Computed values

Compound; Space group; System; Method; Remark; Result; measured
CaSrO4; C2/m; at 12 GPa; M11; -; calculated lowest direct bandgap 10.02 eV; -
SbGaF6; R-3; -; DFT-r2SCAN; -; ΔHf -2.63 eV/atom; -
HfFeAl₅; P4/mmm, #123; -3.6% biaxial strain in the (110) plane, other dimensions held; rSCAN; -; calculated Eg 0.00 eV; -
V₂SSe₃; Pmm2, #25; -; r²SCAN+rVV10; -; max. atomic spin moment ms 1.142 μB; -
CH7Ga3O; P-1; -; rVV10; doubtful; hole effective mass (harmonic mean over directions) 0.972 m₀; -
HfPtS4; P1; at 6 GPa; TASK; doubtful; average electron effective mass 0.63 m₀; -
YScInN₃; Imm2, #44; -; PET-OMat-S (machine-learned potential); -; volume 13.1 A^3/atom; -
lithium tetraselenophosphate; Pmn2₁, #31; -1.6% biaxial strain in the (010) plane; DFT-r2SCAN; -; calculated Eg 2.26 eV; -
Y4Ag3Zn; P4/mmm; +1% biaxial strain in the (001) plane; DFT-r2SCAN; -; "N(E) within ~0.2 eV of EF 0.625 states/eV per atom; strain energy per atom 1.351 meV/atom; mean in-plane stress (negative in compression) 0.975 GPa"; -
FePt4Mn4; I4/mmm; -; PET-OMat-S (machine-learned potential); -; "VRH shear modulus G 108.1 GPa; VRH Young's modulus 276.2 GPa; elastic tensor component C11 378.7 GPa; elastic tensor component C12 114.5 GPa; elastic tensor component C13 153.0 GPa; elastic tensor component C33 272.0 GPa"; -
MoIr₃; P6₃/mmc, #194; -; BLYP; doubtful: the average over energy may be far from the value at the Fermi level itself, and can even change the other way; N(E) within ~0.2 eV of EF 0.632 states/eV per atom; -
Ga₂AlAs₂Bi; P3m1, #156; -; PET-OMAD-S (machine-learned potential); without LO-TO splitting; ω_max(Γ) 346 cm⁻¹; -
Zr₂V₂C₃; R3m, #160; -; PET-OMAD-S (machine-learned potential); -; volume 11.9 A^3/atom; -
Mg₂MoS₅; Cmcm, #63; at 15 GPa; DFT-HSE06; -; calculated Eg 0.00 eV; -
CoPt₂Ni; P4/mmm, #123; -; EAM (force field); -; volume 12.7 A^3/atom; -
MgCdCo2Te4; I-4m2; -; BEEF-vdW; -; net spin moment 0.24 μB/atom; -
ZrSc₂Pt₃In₃; Amm2, #38; -; PET-OMAD-S (machine-learned potential); -; lowest q = 0 optical phonon frequency ν_opt (minus sign if imaginary) 74.71 cm⁻¹; -
Zn₂GeVAs₄; I4̄2m, #121; -; PBEsol+SOC; not the ground state; "N(E) within ~0.2 eV of EF 0.255 states/eV per atom; max. atomic spin moment ms 1.090 μB; maximum on-site orbital magnetic moment (absolute value) 0.016 μB"; -
Ag2Se; Cmcm; -; OFR2; -; average electron effective mass 0.22 m₀; Ag2Se (P212121): electron mass = 0.19 m_e (in equilibrium with silver)
MgLiCuGeSTe3; P1; -; DFT (LDA); -; ΔHf -0.50 eV/atom; -
FeNiPt₂; P1̄, #2; -; DFT-PBEsol; -; "N(E) within ~0.2 eV of EF 0.821 states/eV per atom; spin polarisation of the electronic states near the Fermi level -47.63 %; max. atomic spin moment ms 3.042 μB"; -
Au₂Mg₃; R3̄m, #166; -; SevenNet-l3i5 (machine-learned potential); -; ΔHf -0.34 eV/atom; -
Ga₆AlN₂As₅; Cm, #8; -; B1WC; -; calculated lowest direct bandgap 0.853 eV; -
Mn₃FeNi₂; P4/mmm, #123; -; MACE-MPA-0 (machine-learned potential); -; ΔHf 0.01 eV/atom; -
NbWB₂; P1, #1; P1 order with 60% unlike pairs; DFT-r2SCAN; -; volume 10.8 A^3/atom; -
PbMoF6; P312; -; DFT-HSE06; -; max. atomic spin moment ms 1.732 μB; -
CdZn₄S₂Se₃; Imm2, #44; -3% biaxial strain in the (100) plane; DD-RSH-CAM; -; calculated lowest direct bandgap 2.987 eV; -
carbon dioxide; Pbcn, #60; -; RPA@r²SCAN; -; ΔHf -1.37 eV/atom; -
BeCuGaSe₃; Cc, #9; -0.5% biaxial strain in the (001) plane; DFT-PBEsol; -; "strain energy per atom 0.526 meV/atom; mean in-plane stress (negative in compression) -0.790 GPa"; -
Pb₆Se₅Te; P3̄m1, #164; -; vdW-DF-cx; -; calculated lowest direct bandgap 0.526 eV; -
Rb₂Sn₂SbBi; P3m1, #156; -; DFT-PBEsol; doubtful; total (electronic + ionic) dielectric constant 16.9; -
In₂Sc₃GaN₆; Pm, #6; -; LAK; -; calculated Eg 1.96 eV; -